{"formula": "bare (110)-oriented niobium surface", "case": "surface Nb atom (bonded to 10 Nb, and to Cl of the adsorbate; level with the adsorbate-free surface's top heavy atom; one of 7 alike) beside the adsorbed product of the step MoCl5 → MoCl4* + Cl*, 0.81 nm⁻² coverage", "xc": "r2SCAN+rVV10", "remark": "the product may have lower forms", "d_min(Nb–Nb) [Å]": 2.69, "d_max(Nb–Nb) [Å]": 3.33, "Nb(surface)-Cl(adsorbate) bond distance [Å]": 2.66}